Computed values

formula & space group & functional & result \\
\hline
CdZnGe2Sb4 & I-4 & SevenNet-l3i5 (machine-learned potential) & lowest optical phonon frequency at Γ (imaginary shown as negative) 34.43 cm⁻¹ \\
monoclinic Ba$_{2}$CaO$_{3}$ (barium calcium oxide) & #15 & GGA-PBEsol & lowest optical phonon frequency at Γ (imaginary shown as negative) 45.21 cm⁻¹; direction-averaged optical dielectric constant 4.070; isotropically averaged refractive index n(λ → ∞) 2.017 \\